{"formula": "Ta2W3Mo4 intermetallic", "sg": "P-3m1", "xc": "GGA-PBEsol", "frequency of the lowest Γ-point optical mode (negative values denote imaginary frequencies) [cm-1]": 118.0, "e-ph resistivity at 300 K (I ∥ ab) [μΩ-cm]": 6.024, "c-axis ρe-ph at 300 K [μΩ-cm]": 6.516, "electron-phonon coupling constant λ": 0.231, "average distance an electron travels between collisions at 300 K [nm]": 18.06}
{"formula": "VClBr3", "sg": "Pmn21", "case": "at 3 GPa", "xc": "r2SCAN+D3(BJ)", "frequency of the lowest Γ-point optical mode (negative values denote imaginary frequencies) [cm-1]": -253.6}
{"formula": "In2SeS", "sg": "P2/m", "xc": "r2SCAN meta-GGA", "frequency of the lowest Γ-point optical mode (negative values denote imaginary frequencies) [cm-1]": 38.54}
{"formula": "InSnSb (indium tin antimonide)", "sg": "P3m1", "case": "+1.5% uniaxial strain along [0001], other dimensions held", "xc": "r2SCAN meta-GGA", "frequency of the lowest Γ-point optical mode (negative values denote imaginary frequencies) [cm-1]": 70.65}
{"formula": "PdCuGa2 intermetallic", "sg": "P4/mmm", "xc": "PET-OMAD-S (machine-learned potential)", "frequency of the lowest Γ-point optical mode (negative values denote imaginary frequencies) [cm-1]": 87.95}
{"formula": "SnSiC", "sg": "Cm", "xc": "GGA-PBEsol", "frequency of the lowest Γ-point optical mode (negative values denote imaginary frequencies) [cm-1]": 75.16}
{"formula": "InGa3P3As", "sg": "R3m", "case": "-0.5% biaxial strain in the (0001) plane", "xc": "r2SCAN meta-GGA", "frequency of the lowest Γ-point optical mode (negative values denote imaginary frequencies) [cm-1]": 45.81}
{"formula": "BeAg2HfTe3Se", "sg": "P1", "xc": "PET-OMAD-S (machine-learned potential)", "frequency of the lowest Γ-point optical mode (negative values denote imaginary frequencies) [cm-1]": 26.85}
{"formula": "Ga3AlSb4 (gallium aluminum antimonide)", "sg": "Amm2", "case": "+1.2% uniaxial strain along [001]", "xc": "HSE06 hybrid DFT", "frequency of the lowest Γ-point optical mode (negative values denote imaginary frequencies) [cm-1]": 46.42}
{"formula": "CoIr2Si6", "sg": "P-3m1", "xc": "PET-OMat-S (machine-learned potential)", "frequency of the lowest Γ-point optical mode (negative values denote imaginary frequencies) [cm-1]": 67.42}
{"formula": "AgTaCl6 (silver tantalum chloride)", "sg": "R-3", "case": "-0.75% biaxial strain in the (0001) plane", "xc": "r2SCAN meta-GGA", "frequency of the lowest Γ-point optical mode (negative values denote imaginary frequencies) [cm-1]": 49.51}
{"formula": "BaPbGe2O6", "sg": "Fm-3m", "xc": "GGA-PBEsol", "frequency of the lowest Γ-point optical mode (negative values denote imaginary frequencies) [cm-1]": 49.42}